Formula  Symmetry  Case  Functional  Remark  Electron affinity [eV]  experiment
(100) InGaTe₅ surface  I4̄  t_film = 11.9 Å  GGA-PBEsol  -  4.38  -
(112̄0) rhombohedral LaGaO₃ surface  R3̄c  t_film = 5.5 Å  PBEsol+D3  -  2.94  -
(112̄0) KSrCO₃F surface  P6̄m2  t_film = 5.2 Å  r2SCAN+D3(BJ)-ATM  -  1.27  -
Cd5S4Te  R3m  (11-20) surface, 4.2 Å film  GGA-PBEsol  -  3.74  -
(112̄0) Cd₂HgS₂Se surface  P3m1  t_film = 8.5 Å  HSE06@PBE  -  4.42  -
ZrPtGe  F-43m  (110) surface, 10.8 Å film  r²SCAN  -  3.82  -
GeSc2Se2Te2  Imm2  (010) surface, 8.7 Å film  HSE  -  3.82  -
(100) Ga₂AlPAs₂ surface  I4̄m2  t_film = 7.9 Å  PBE+D3  -  4.12  -
(110) tetragonal LiInO₂ surface  -  t_film = 6.1 Å  rVV10  -  4.09  -
(112̄0) SiGe₃ surface  P3m1  H-passivated thin film, t = 6.0 Å  GGA-PBEsol  -  2.93  -
(001) SnOS surface  P2₁3  t_film = 8.6 Å  LDA  -  5.50  -
(112̄0) Cd₃Se₂Te surface  P3m1  t_film = 6.7 Å  HSE06@PBE  -  3.93  -
(100) HfTiO₄ surface  C2/m  t_film = 10.1 Å  GGA-PBEsol  -  3.66  -
(110) cubic GaN surface  -  t_film = 6.4 Å  HSE06@PBE  -  3.87  GaN (P63mc): electron affinity 4.07 eV
MoSeTe  R3m  sheet, 2 layers  LDA  doubtful  5.02  -
T2-MgAl2C2  P-3m1  (10-11) surface, 10.5 Å film  HSE06@PBE  -  1.71  -
(112̄0) Mg₂PCl surface  P3m1  t_film = 7.9 Å  GGA-PBE  -  3.47  -
(112̄0) ZrSiC₂ surface  R3m  t_film = 9.9 Å  HSE  -  2.51  -
AlB2P2As  P3m1  (11-20) surface, 8.7 Å film  HSE06@PBE  -  4.35  -
(112̄0) SnSi₃ surface  P3m1  H-passivated thin film, t = 4.0 Å  GGA-PBEsol  -  2.82  -
PbBr₂  Pnma  sheet, 2-layer slab  HSE06@PBE  -  4.03  -
BaS  P63/mmc  (11-20) surface, 8.7 Å film  WC  -  1.78  BaS (cubic, Fm-3m): electron affinity 0.84 eV (800 K)
1T-PtSe₂  P3̄m1  sheet, 2-layer slab  optB88-vdW  -  4.78  -
wurtzite ZnS  P63mc  (10-10) surface, 13.1 Å film  HSE06@PBE  -  3.30  ZnS (phase not stated): electron affinity 3.9 eV (300 K)
(101) InTe surface  I4/mcm  t_film = 10.8 Å  HSEsol  -  4.26  -
(100) BaSrTiO₄ surface  I4mm  t_film = 7.9 Å  GGA-PBEsol  -  1.42  -
(010) InGa₂As₃ surface  Imm2  t_film = 18.7 Å  HSE03  -  4.02  -
(110) thortveitite-type In₂Ge₂O₇ surface  C2/m  t_film = 15.7 Å  PBE0@PBE  -  5.06  -
(112̄0) InAlAsBi surface  R3m  t_film = 20.1 Å  HSEsol  -  4.23  -
(112̄0) CuPt-ordered GaAlAs₂ surface  -  t_film = 8.0 Å  GGA-PBE  -  4.10  -
(0001) GaAlO₃ surface  R3̄  t_film = 13.3 Å  HSE06@PBE  -  2.37  -
PbCdI₄  P2/m  sheet, thickness 1 layer  LDA  -  4.21  -